First-principles data

Crystal	Case	Method	Remark	Thermodynamic transition level 0/-1 above the valence band edge for -2% biaxial strain on (001), in the most stable defect orientation [eV]	Thermodynamic transition level 0/-1 above the valence band edge for +2% biaxial strain on (001), in the most stable defect orientation [eV]
c-Si	Zn_Si-H_i, in its lowest form at each charge	HSE06 hybrid DFT	it may have changed its form	0.217	0.164